Calculations on nickel-site cobalt in Mg3Ni4P4 [C2/m] (sublattice concentration 1/12) with DFT (r2SCAN) yield a density of states within about 0.4 eV of the Fermi level of 0.403 states/eV per atom.
Calculations on silicon-site aluminum in 1T-SiTe2 (11.1% Al substitution) with r²SCAN+D3(BJ) (remark: doubtful) yield a density of states within about 0.4 eV of the Fermi level of 0.350 states/eV per atom.
With DFT-PBEsol, we obtain for aluminum-site cadmium in LaAl2Ge2 [P-3m1] (sublattice concentration 1/12) a density of states within about 0.4 eV of the Fermi level of 0.351 states/eV per atom.
Calculations on Ca3CuIn3Si2 [P31m] with hybrid DFT (HSE06) yield a density of states within about 0.4 eV of the Fermi level of 0.209 states/eV per atom.